1. La2Pd2ZnCd (P-3m1): MACE-MPA-0 (machine-learned potential) formation enthalpy -0.6 eV atom⁻¹
2. Rh8Ge (I4/mmm), -1.5% biaxial strain in the (110) plane: HISS density of electronic states g(E) within roughly 0.2 eV on either side of the Fermi level 0.855 states/eV per atom
3. VAu2 (Cmcm), -1.5% biaxial strain in the (001) plane: hybrid DFT (HSE06) calculated energy gap 0.0 eV
4. Zn2SnSiSb4 (I-4): SCAN0 calculated minimum vertical band gap 1.642 eV